Computed values

Ba3SrNi2H8 [Amm2]
functional: LDA
remark: doubtful: it includes the strain energy of another functional's geometry
Sr2NiH4–Ba2NiH4 mixing energy (I4/mmm endmembers as reference): 5.971 meV/atom